Within r2SCAN, Al4 Au4 Mg3 (Immm) is found to have a perceptual lightness L* of 87, a CIE a* of 0.00, a b* of 5 and a metric chroma C*ab of 5.